Simulation summary

transition-state theory on rev-vdW-DF2//r2SCAN+rVV10 gives bis(ethylcyclopentadienyl)ruthenium adsorbed on a full inhibitor layer of dichlorodimethylsilane (bound by SiMe2Cl2 + H* → SiC2H6Cl* + HCl; 2.8 per nm²) on a-SiO2 with a surface OH coverage of 4.1 per nm² (1.45 nm² supercell) (remark: not checked against measurements; one patch of a glass that a learned potential made; the slab has a lower form; with estimated vibrations) a 150 °C rate constant for desorption as the intact molecule, as log10(k/s⁻¹) of 12.9.